DFT results

According to r2SCAN+rVV10, Os (0001)/Pd-ended PdCoO₂ (0001) (delafossite structure) has a work of separation of 5.21 J m-2, a metal–substrate work of adhesion Wa (not exceeding 2σ_metal) of 5.21 J m-2, a Young–Dupré contact angle of 65 deg and an interface spacing of 2.26 Å.
According to r2SCAN+rVV10, cubic TiC (100)/hexagonal CdS (10-10) (remark: this method failed a lab check: work of separation) has a work of separation of 0.72 J m-2.